Simulation summary

r²SCAN with HSE06 band edges gives V_Ba in orthorhombic AuAgBa4O6 (space group Cmcm) (at (0.35, 0, 0), Wyckoff 8e, for the growth condition that minimizes the defect's E_f) (remark: further charges may be stable) a formation energy ΔEf with the Fermi level at the center of the bandgap of 0.95 eV.
r²SCAN+rVV10 with HSE06 band edges gives Mg_Cd in monoclinic Cd2MgTe3 (space group Cc) (Wyckoff position 4a at (0.0, 0.42, 0.0), chemical potentials most favourable to the defect) a formation energy ΔEf with the Fermi level at the center of the bandgap of 0.01 eV.
r²SCAN with HSE06 band edges predicts that N_Se in tetragonal CuBiOSe (space group P4/nmm) (at the allowed chemical potentials that minimize its formation energy) has a formation energy ΔEf with the Fermi level at the center of the bandgap of 3.41 eV.
r²SCAN with HSE06 band edges gives F_O in tetragonal TiMg2O4 (8d site (0.03, 0.26, 0.75), growth conditions most favorable to the defect) (remark: further charges may be stable) a formation energy ΔEf with the Fermi level at the center of the bandgap of -1.16 eV.